Calculated properties

Formula, Case, Functional, Result
second intermediate in the aqueous cleavage of the B-O bond of B(OH)2-OSi(OH)3 (a cluster model of borosilicate glass) by OH⁻, "2 further explicit waters, etchant at 1 mol/L, associative path; at this point: adduct", B3LYP-D4/C-PCM, internuclear distance of the scissile B–O bond to the leaving group 1.480 Å
an intermediate of the gas-phase ligand exchange Ir(acac)3 + BH3 → IrH(acac)2 + BH2OC(CH3)(CHC(CH3)(O)), "singlet, with both the old and the new bonds; acac: acetylacetonate", ωB97X-D3(BJ), B–O distance (bond formed in the reaction) 1.49 Å; bond order (Mayer) of the B–O bond formed on going from reactants to products 0.86
second intermediate in the aqueous cleavage of the B-O bond of B(OH)2-OSi(OH)3 (a cluster model of borosilicate glass) by acid hydrolysis with H3O⁺, "2 further explicit waters, etchant at 1 mol/L, associative path; at this point: adduct", B3LYP-D4/C-PCM, internuclear distance of the scissile B–O bond to the leaving group 1.573 Å
third transition state in the aqueous cleavage of the B-O bond of B(OH)2-OSi(OH)3 (a cluster model of borosilicate glass) by water, "6 further explicit waters, in pure water, associative path; at this point: H transfer", B3LYP-D4/C-PCM, internuclear distance of the scissile B–O bond to the leaving group 1.564 Å; absolute value of the imaginary frequency 472 1/cm